Calculated properties

formula; symmetry; case; functional; remark; result
InGaAl4As4P2; Cm; -; r²SCAN; -; "ρ_calc 3.960 g/cm^3; avg. NN distance rNN 2.424 Å; lattice constant a 20.86 Å; b 4.008 Å; c lattice constant 6.959 Å; cell angle beta (conventional cell) 109.5 deg"
BiY2FeO6; R3; -; PBEsol; "not the ground state; doubtful: two programs disagree under PBEsol"; electron effective mass m* 3.02 m₀
Pt2Co5Ni3; P3m1; -; PET-OMat-S (machine-learned potential); without LO-TO splitting; highest Γ-point phonon frequency 287 1/cm
Mo3Co4Ni5; P4/mmm; -; LAK; doubtful: it includes the strain energy of another functional's geometry; E_f 0.36 eV/atom
YCo2Si2; Fmmm; constrained to the UCo2Si2 lattice; HSE06; -; DOS near EF (about ±0.4 eV) 0.245 states/eV per atom
Y2S2Te; I4/mmm; -; PBEsol; -; Im(ñ) at 193 nm 1.647
Sn3O4; P21/c; -0.75% uniaxial strain along [001]; B3LYP; -; calculated direct gap Eg,dir 3.349 eV
MgHf3C; Pm-3m; -; SCAN; -; E_f -0.37 eV/atom